monoclinic BiSb₃Te₆ (P2₁/m)
functional: r²SCAN+rVV10 shifted to the HSE06 gap
n∞: 4.79
ε∞: 23.0
index of refraction at 589 nm: 5.24
birefringence Δn at long wavelengths: 0.641
birefringence (λ = 589 nm): 0.696
direct optical absorption onset E_onset at 1 μm⁻¹: 0.89 eV

tetragonal PrNdO₂Cl₂ (P4mm)
functional: r²SCAN shifted to the HSE06 gap
n∞: 1.99
ε∞: 3.95
index of refraction at 589 nm: 2.02
birefringence Δn at long wavelengths: 0.037
birefringence (λ = 589 nm): 0.040
Abbe's number: 43

pyrochlore Tl₂Ge₂O₇
functional: r²SCAN shifted to the HSE06 gap
n∞: 2.24
ε∞: 5.04
index of refraction at 589 nm: 2.46
direct optical absorption onset E_onset at 1 μm⁻¹: 2.20 eV
computed absorption onset relative to the band gap: 0.87 eV
direct optical absorption onset E_onset at 10 μm⁻¹: 2.92 eV

monoclinic Bi₁₄O₂₀(SO₄) (Cm)
functional: r²SCAN shifted to the HSE06 gap+SOC
n∞: 2.28
ε∞: 5.22
index of refraction at 589 nm: 2.39
birefringence Δn at long wavelengths: 0.022
birefringence (λ = 589 nm): 0.025
Abbe's number: 16

cubic Ba₂AgTaO₆ (Fm3̄m)
functional: r²SCAN shifted to the HSE06 gap
n∞: 3.57
ε∞: 12.8
index of refraction at 589 nm: 3.01
direct optical absorption onset E_onset at 1 μm⁻¹: 1.77 eV
computed absorption onset relative to the band gap: 0.08 eV
direct optical absorption onset E_onset at 10 μm⁻¹: 1.77 eV

orthorhombic NaBaNdSi₃O₉ (P2₁2₁2₁)
functional: r²SCAN shifted to the HSE06 gap
n∞: 1.67
ε∞: 2.80
index of refraction at 589 nm: 1.69
birefringence Δn at long wavelengths: 0.012
birefringence (λ = 589 nm): 0.012
Abbe's number: 64

monoclinic C₁₂H₁₀N₂ (Pc)
functional: r²SCAN+rVV10 shifted to the HSE06 gap
n∞: 1.92
ε∞: 3.67
index of refraction at 589 nm: 2.05
birefringence Δn at long wavelengths: 0.652
birefringence (λ = 589 nm): 0.883
direct optical absorption onset E_onset at 1 μm⁻¹: 3.28 eV

monoclinic SrMnGe₂O₆ (C2/c)
functional: r²SCAN+U shifted to the HSE06 gap
n∞: 1.81
ε∞: 3.28
index of refraction at 589 nm: 1.84
birefringence Δn at long wavelengths: 0.050
birefringence (λ = 589 nm): 0.054
Abbe's number: 36

orthorhombic As₂Se₃ (Pnma)
functional: r²SCAN+rVV10 shifted to the HSE06 gap
n∞: 3.86
ε∞: 14.9
index of refraction at 589 nm: 4.91
birefringence Δn at long wavelengths: 0.920
birefringence (λ = 589 nm): 1.839
direct optical absorption onset E_onset at 1 μm⁻¹: 1.39 eV
experiment: As2Se3 (amorphous): refractive index 2.8 (at 10600 nm, 298 K); As2Se3 (phase not stated): electronic permittivity 10.5 (along a, 300 K)

C11H9BrN4S (Pc)
functional: r²SCAN+rVV10 shifted to the HSE06 gap
n∞: 1.88
ε∞: 3.54
index of refraction at 589 nm: 1.96
birefringence Δn at long wavelengths: 0.522
birefringence (λ = 589 nm): 0.624
Abbe's number: 14

Sr2MnS3 (Pnma)
functional: r²SCAN shifted to the HSE06 gap
n∞: 2.21
ε∞: 4.87
index of refraction at 589 nm: 2.31
birefringence Δn at long wavelengths: 0.030
birefringence (λ = 589 nm): 0.042
Abbe's number: 15

Ra2AmTaO6 (I4/m)
functional: r²SCAN shifted to the HSE06 gap
n∞: 2.03
ε∞: 4.11
index of refraction at 589 nm: 2.08
birefringence Δn at long wavelengths: 0.002
birefringence (λ = 589 nm): 0.006
Abbe's number: 21

Ba2AlUS6 (Fm-3m)
functional: r²SCAN shifted to the HSE06 gap
n∞: 2.59
ε∞: 6.71
index of refraction at 589 nm: 3.01
direct optical absorption onset E_onset at 1 μm⁻¹: 2.11 eV
computed absorption onset relative to the band gap: 0.50 eV
direct optical absorption onset E_onset at 10 μm⁻¹: 2.44 eV

triclinic C₁₀H₁₄ClMnN₅O₅ (P1̄)
functional: r²SCAN+rVV10 shifted to the HSE06 gap
n∞: 1.88
ε∞: 3.55
index of refraction at 589 nm: 2.00
birefringence Δn at long wavelengths: 0.661
birefringence (λ = 589 nm): 0.867
direct optical absorption onset E_onset at 1 μm⁻¹: 2.58 eV

trigonal LiAc(SO₄)₂ (P3̄m1)
functional: r²SCAN shifted to the HSE06 gap
n∞: 1.64
ε∞: 2.70
index of refraction at 589 nm: 1.65
birefringence Δn at long wavelengths: 0.013
birefringence (λ = 589 nm): 0.014
Abbe's number: 77

NaTl2PaTe4 (P2/m)
functional: r²SCAN+rVV10 shifted to the HSE06 gap
n∞: 3.00
ε∞: 9.02
index of refraction at 589 nm: 3.67
birefringence Δn at long wavelengths: 0.422
birefringence (λ = 589 nm): 0.679
direct optical absorption onset E_onset at 1 μm⁻¹: 1.67 eV